At the DFT-HSE06 level, rhombohedral Y2Al2C3 [#166] shows a computed band gap of 0.24 eV.
At the DFT-HSE06 level, monoclinic TiSe3 [#11] shows a computed band gap of 0.52 eV.
At the r²SCAN+rVV10 level, rhombohedral Li5SrMgBi2Sb [#160] shows a computed band gap of 1.00 eV.
When AgF (Fm-3m) is measured, the band gap is 2.8 eV (rocksalt, indirect). At the HSEsol level, rock-salt AgF shows a computed band gap of 1.15 eV.
At the DFT-r2SCAN level, cubic Fe2CoRu [#225] shows a computed band gap of 0.00 eV.
Measurements on Cu3Sn (phase not stated) find a band gap of 0 eV (a metal, no gap). According to DFT-r2SCAN, Cu3Ti-type Cu3Sn has a computed band gap of 0.00 eV.
According to DFT-HSE06, triclinic Mg6ZnBe5Si6O24 [#1] has a computed band gap of 6.55 eV.
According to r²SCAN+rVV10, orthorhombic CuSbTe2 [#62] has a computed band gap of 0.42 eV.
According to DD-RSH-CAM with spin-orbit coupling, tetragonal CuBe2BSe4 [#121] has a computed band gap of 3.24 eV.
At the DFT-HSE06 level, tetragonal Hf7Zr8GeO32 [#111] (non-spin-polarized) shows a computed band gap of 5.87 eV.
According to DFT-r2SCAN, trigonal Mg6Pd3Sn [#164] has a computed band gap of 0.00 eV.
According to DFT-HSE06, Ra3Sc2IrO9 [P-3m1] has a computed band gap of 1.35 eV.
According to DFT-HSE06, monoclinic AgP3Se6 [#5] has a computed band gap of 1.43 eV.
Experimentally, Sc2O3 (cubic, Ia-3) has a band gap of 6.0 eV. At the DFT-HSE06 level, Sc2O3 [Pna21] shows a computed band gap of 5.99 eV.
According to G0W0 with spin-orbit coupling, monoclinic ScPSe4 [#4] has a computed band gap of 2.60 eV.
According to DFT-HSE06, orthorhombic CuCl2 [#58] has a computed band gap of 2.93 eV.
At the DFT-HSE06 level, monoclinic SrTa2Si4O14 [#7] shows a computed band gap of 5.77 eV.
According to DFT-HSE06, monoclinic CaCo2GeO6 [#12] has a computed band gap of 4.79 eV.
At the DFT-r2SCAN level, AuPO4 [C2/c] shows a computed band gap of 2.23 eV.
According to DFT-HSE06, BaLaNb2O3N3 [P1] has a computed band gap of 2.82 eV.
At the DFT-HSE06 level, C12H14BN [P1] shows a computed band gap of 2.18 eV.
According to DD-r²SCANH, cubic Be4B6O13 [#217] has a computed band gap of 10.68 eV.
According to r²SCANh, trigonal BaGa2O4 [#162] has a computed band gap of 4.47 eV.
According to r²SCAN+rVV10, trigonal Na3Ba2SrTi3Ta3O18 [#156] has a computed band gap of 2.47 eV.
According to DFT-HSE06, KAcS2 [I41/amd] has a computed band gap of 3.50 eV.
According to r²SCAN+D4, tetragonal PaGeTe [#129] has a computed band gap of 0.00 eV.
According to DFT-HSE06, rhombohedral Ba3CaCe3ThAs8 [#166] has a computed band gap of 0.88 eV.
When ZnSe (F-43m) is measured, the band gap is 2.58 eV (sphalerite, at Γ). According to DD-r²SCANH with spin-orbit coupling, zinc-blende ZnSe [#216] has a computed band gap of 2.68 eV.
According to DFT-r2SCAN, cubic CsNb2O6 [#227] has a computed band gap of 0.00 eV.
At the DFT-r2SCAN level, LuBeCrO4 [Pnma] shows a computed band gap of 2.40 eV.
According to DFT-HSE06, monoclinic Na3Mg3Sc3TeSe8 [#8] has a computed band gap of 2.31 eV.
At the evGW0 level, monoclinic InGaSe3 [#8] shows a computed band gap of 1.75 eV.